Computed values

Compound, Space group, System, Method, Remark, Result
Ga4AsP3, P-43m, (331)-oriented surface, r2SCAN+rVV10, may be polar, surface energy γ 1.23 J m⁻²
Na2SrO2, P-3m1, -, r2SCAN meta-GGA, -, mean atomic volume 15.0 Å³ per atom
Mg3MnO4, I4/mmm, -, r2SCAN+U, -, G 111 GPa; Young modulus 271 GPa
Mg5O4Te, C2, (130)-oriented surface, r2SCAN meta-GGA, may be polar, surface energy γ 0.76 J m⁻²
NaTaSeS, P63mc, -, r2SCAN+rVV10, -, net spin moment 0.00 μB per atom
CsPt8Si8, P-1, -, r2SCAN meta-GGA, -, calculated density 9.78 g/cm3; energy above the lowest-energy combination of other phases 35 meV per atom; atomization energy per atom 5.55 eV per atom; total DOS at the Fermi energy 0.18 per eV per atom
Sr2Ca2Be3(SO4)F12, P-4, -, r2SCAN+rVV10, -, mean atomic volume 11.5 Å³ per atom
ZrFe4P2, P42/mnm, (211) surface, r2SCAN meta-GGA, -, surface energy γ 1.74 J m⁻²
Pt3InSn5, Imm2, (101)-oriented surface, r2SCAN+rVV10, -, surface energy γ 0.83 J m⁻²
FeNi2Zn, Fm-3m, -, r2SCAN meta-GGA, -, mean atomic volume 11.5 Å³ per atom
LaBiSb2, P4mm, -, "a learned potential, on a structure that the potential relaxed and DFT didn't", -, "MLIP-relaxed volume (no DFT relaxation) 30.85 Å³ per atom; E_f (MLIP energy and geometry, not DFT-relaxed) -0.629 eV per atom; MLIP energy above competing phases (MLIP-relaxed structure, no DFT relaxation) 133 meV per atom"
Zn2InNbN4, I-42m, -, G₀W₀@r2SCAN, -, "fast impact-ionisation onset E_onset (electrons, G0W0) 6.8 eV; onset energy of fast impact ionization for holes (G0W0) 5.9 eV; one-shot GW lifetime of electrons 15 eV above the bottom of the conduction band 0.75 fs; calculated G0W0 quasiparticle gap used in the ionisation rate calculation 2.98 eV"
Li4Hg16Cd13Mn2Se32, Cmm2, -, r2SCAN+rVV10, -, mean atomic volume 27.6 Å³ per atom
molybdenum dinitride (MoN2), Fd-3m, -, r2SCAN+rVV10, -, net spin moment 0.00 μB per atom
RbMo2O4, C2/c, -, r2SCAN meta-GGA, -, G 41 GPa; Young modulus 109 GPa
Mn2AlSiAs4, I-4, -, r2SCAN meta-GGA, -, net spin moment 1.12 μB per atom